Q: What does r2SCAN meta-GGA give for Se$_2$TeZn$_3$ [C222]?
A: The lattice constant a is 5.823 Å, the unit-cell parameter b is 17.45 Å and the c lattice constant is 5.812 Å.

Q: What does r2SCAN meta-GGA give for a substitutional Al impurity at the As site (Al$_{\mathrm{As}}$) (site 2 of 2) in As$_3$GeLa$_6$S$_2$ [P$\bar{1}$] (1 out of 9)?
A: The lattice constant a is 4.341 Å, the unit-cell parameter b is 8.685 Å, the c lattice constant is 9.677 Å, the doped-site bond distance d$_{avg}$, averaged over the 6 nearest neighbours is 3.135 Å and the volume change per atom is 0.631 %.

Q: What does r2SCAN meta-GGA give for Bi substituting for Se in Ag2CdSnSe4 [I-42m] (1 in 20)?
A: The lattice constant a is 6.012 Å, the c lattice constant is 12.52 Å, the doped-site bond distance d$_{avg}$, averaged over the 4 nearest neighbours is 2.882 Å and the volume change per atom is 0.880 %.

Q: What does r2SCAN meta-GGA give for N substituting for O (4-fold site) in perovskite YTiO3 [Pnma] (1 in 24)?
A: The lattice constant a is 5.672 Å, the unit-cell parameter b is 7.636 Å, the c lattice constant is 5.307 Å, the doped-site bond distance d$_{avg}$, averaged over the 4 nearest neighbours is 2.124 Å and the volume change per atom is -0.087 %.

Q: What does r2SCAN meta-GGA give for a substitutional Hg impurity at the Ga site (Hg$_{\mathrm{Ga}}$) in Al$_3$BaGa$_2$Sr$_2$ [P6$_3$/mmc] (1 out of 8)?
A: The lattice constant a is 5.806 Å, the c lattice constant is 14.45 Å, the doped-site bond distance d$_{avg}$, averaged over the 3 nearest neighbours is 2.807 Å and the volume change per atom is 0.714 %.

Task: estimate the r2SCAN meta-GGA result for Ca2Cu3AlGe4 [P-4m2].
Answer: lattice constant a 4.051 Å and c lattice constant 10.77 Å

Q: What does r2SCAN meta-GGA give for a substitutional Ni impurity at the Fe site (Ni$_{\mathrm{Fe}}$) in B$_2$FeW$_2$ [P4/mbm] (1 out of 6)?
A: The lattice constant a is 5.750 Å, the c lattice constant is 3.157 Å, the doped-site bond distance d$_{avg}$, averaged over the 4 nearest neighbours is 2.310 Å and the volume change per atom is -0.120 %.

Task: estimate the r2SCAN meta-GGA result for L21 Fe$_2$SiZr.
Answer: lattice constant a 5.891 Å

Q: What does r2SCAN+D3(BJ) give for S$_2$Se$_2$TaW [P3m1]?
A: The lattice constant a is 3.310 Å and the c lattice constant is 12.64 Å.

Task: estimate the r2SCAN meta-GGA result for a substitutional Au impurity at the Pd site (Au$_{\mathrm{Pd}}$) (site 1 of 3) in As$_3$La$_2$PPd$_4$ [P$\bar{4}$m2] (1 out of 16).
Answer: lattice constant a 4.458 Å, c lattice constant 9.773 Å, doped-site bond distance d$_{avg}$, averaged over the 4 nearest neighbours 2.637 Å and volume change per atom 0.570 %

Task: estimate the r2SCAN meta-GGA result for a substitutional C impurity at the Ge site (C$_{\mathrm{Ge}}$) (site 7 of 7) in Ge$_7$Si$_6$Sn [Cm] (1 out of 21).
Answer: lattice constant a 17.15 Å, unit-cell parameter b 3.935 Å, c lattice constant 9.630 Å, doped-site bond distance d$_{avg}$, averaged over the 4 nearest neighbours 2.011 Å and volume change per atom -3.158 %

Task: estimate the r2SCAN meta-GGA result for a substitutional Sr impurity at the Na site (Sr$_{\mathrm{Na}}$) in CoCs$_2$F$_6$Na [R$\bar{3}$m] (1 out of 4).
Answer: lattice constant a 6.285 Å, c lattice constant 30.69 Å, doped-site bond distance d$_{avg}$, averaged over the 6 nearest neighbours 2.380 Å and volume change per atom 3.184 %

Task: estimate the HSE06 hybrid DFT result for a substitutional Mn impurity at the Cd site (Mn$_{\mathrm{Cd}}$) (next to 3 S and 3 Se) in Cd$_4$PbS$_3$Se$_2$ [C2/m] (1 out of 12).
Answer: lattice constant a 13.21 Å, unit-cell parameter b 3.972 Å, c lattice constant 9.793 Å, doped-site bond distance d$_{avg}$, averaged over the 6 nearest neighbours 2.736 Å and volume change per atom -0.620 %

Q: What does r2SCAN meta-GGA give for Au$_2$CaS$_4$Si [I222]?
A: The lattice constant a is 6.201 Å, the unit-cell parameter b is 6.911 Å, the c lattice constant is 8.745 Å, the crystal density is 5.231 g/cm³, the mean NN distance is 2.276 Å and the mean Au–neighbor distance (2 nearest neighbors) is 2.326 Å.

Task: estimate the r2SCAN meta-GGA result for a substitutional Pd impurity at the Si site (Pd$_{\mathrm{Si}}$) in A15 Mo$_3$Si [Pm$\bar{3}$n] (1 out of 8).
Answer: lattice constant a 4.896 Å, doped-site bond distance d$_{avg}$, averaged over the 12 nearest neighbours 2.768 Å and volume change per atom 0.666 %

Q: What does r2SCAN meta-GGA give for a substitutional Ge impurity at the Bi site (Ge$_{\mathrm{Bi}}$) in BiLaO$_6$Ru$_2$ [R3] (1 out of 4)?
A: The lattice constant a is 5.677 Å, the c lattice constant is 13.16 Å, the doped-site bond distance d$_{avg}$, averaged over the 6 nearest neighbours is 2.193 Å and the volume change per atom is -0.732 %.

Task: estimate the r2SCAN meta-GGA result for a substitutional N impurity at the O site (N$_{\mathrm{O}}$) in Br$_2$OSr$_2$ [Ibam] (1 out of 6).
Answer: lattice constant a 7.187 Å, unit-cell parameter b 12.08 Å, c lattice constant 6.412 Å, doped-site bond distance d$_{avg}$, averaged over the 4 nearest neighbours 2.465 Å and volume change per atom 1.159 %

Q: What does r2SCAN+D3(BJ) give for Bi substituting for Se (next to 2 Pt and 1 Sn) in SnPtSe4 [C2/m] (1 in 24)?
A: The lattice constant a is 11.69 Å, the unit-cell parameter b is 3.809 Å, the c lattice constant is 6.550 Å, the doped-site bond distance d$_{avg}$, averaged over the 3 nearest neighbours is 2.797 Å and the volume change per atom is 0.625 %.

Task: estimate the r2SCAN meta-GGA result for AgAl [P3m1].
Answer: lattice constant a 2.929 Å and c lattice constant 13.35 Å

Task: estimate the r2SCAN meta-GGA result for Ni substituting for Co in Nb2Fe3Co [R-3m] (1 in 4).
Answer: lattice constant a 4.876 Å, c lattice constant 11.88 Å, doped-site bond distance d$_{avg}$, averaged over the 6 nearest neighbours 2.448 Å and volume change per atom -0.292 %

Q: What does r2SCAN meta-GGA give for cubic BiKO$_3$ [Pn$\bar{3}$]?
A: The lattice constant a is 10.04 Å.
Measurements on it find a = 10.016 Å (KSbO3 type).

Task: estimate the r2SCAN meta-GGA result for a substitutional S impurity at the O site (S$_{\mathrm{O}}$) (site 2 of 2) in MgO$_3$Se [Pnma] (1 out of 24).
Answer: lattice constant a 6.019 Å, unit-cell parameter b 7.716 Å, c lattice constant 5.058 Å, average distance from the dopant atom to the nearest neighboring atom 2.136 Å and volume change per atom 3.888 %

Q: What does r2SCAN meta-GGA give for Br$_3$Ca$_3$P [Pm$\bar{3}$m]?
A: The lattice constant a is 5.865 Å.

Task: estimate the r2SCAN meta-GGA result for a substitutional Cl impurity at the Te site (Cl$_{\mathrm{Te}}$) in CaCuLaSe$_2$Te [Cmcm] (1 out of 6).
Answer: lattice constant a 4.137 Å, unit-cell parameter b 13.74 Å, c lattice constant 11.66 Å, doped-site bond distance d$_{avg}$, averaged over the 2 nearest neighbours 3.022 Å and volume change per atom -1.165 %